Calculations on tetragonal Ca4ICl3F4 (space group P4mm, #99) with DFT (r2SCAN) yield an electronic contribution to the dielectric constant from r2SCAN of 2.96.